Computed values

PBEsol run on hexagonal Li₂ZnSi [P6₃/mmc], r2SCAN structure finished: average carrier speed at the Fermi level = 7.99 ×10⁵ m/s
PBEsol run on hexagonal BaSi₂ (barium silicide) [P6/mmm], r2SCAN structure (remark: the lattice has imaginary phonons at 295 K in one or more functionals) finished: average carrier speed at the Fermi level = 6.74 ×10⁵ m/s